Computed values

formula, symmetry, system, functional, energy relative to the unstrained cell [meV/atom], "mean in-plane stress, positive in tension [GPa]"
monoclinic Sn₃Ge₃N₈, "Pm, monoclinic", +0.75% biaxial strain in the (100) plane, PBE, 0.726, 1.348